## orthorhombic TiV5 (Cmmm), (1 0 0) face, 6.4 Å thick
DFT (LDA) results
vacuum work function: 4.45 eV

## tetragonal Ti4MoN4 (I4/m), (1 0 1) face, 10.7 Å thick
DFT-HSE06 results
vacuum work function: 2.92 eV

## orthorhombic TaMoS2Se2 (Pmc2_1), isolated sheet, 4L
SG4 results
remark: doubtful
vacuum work function: 5.63 eV

## tetragonal TiTaWRu (P4mm), (1 1 0) face, 13.3 Å thick
DFT-PBEsol results
vacuum work function: 4.63 eV

## rhombohedral Ag2MoBr6 (R-3), isolated sheet, 1 monolayer
r²SCAN+rVV10 results
vacuum work function: 6.33 eV

## Fe4Ge, (110)-oriented film, thickness of about 9 Å, with substitution of the outermost Fe by Os
DFT-HSE06 results
remark: doubtful
vacuum work function: 4.83 eV

## RuN2 (Pnnm), (001) surface, 4.0 Å film
optPBE-vdW results
vacuum work function: 4.09 eV

## tetragonal ZrCd (P4/nmm), (1 0 0) face, 9.2 Å thick
DFT-PBEsol results
vacuum work function: 3.62 eV

## orthorhombic Sr2IrAuIn4 (Amm2), (0 1 0) face, 6.7 Å thick
DFT-r2SCAN results
vacuum work function: 3.32 eV

## CrMoCN (P-3m1), (11-20) surface, 4.1 Å film
DFT-PBEsol results
vacuum work function: 4.32 eV

## cubic Fe3As (Pm-3m), (1 1 1) face, 4.1 Å thick
MS-B86bl results
vacuum work function: 4.30 eV

## cubic ZrPdNiSn (F-43m), (1 1 0) face, 9.1 Å thick
DFT-r2SCAN results
vacuum work function: 4.06 eV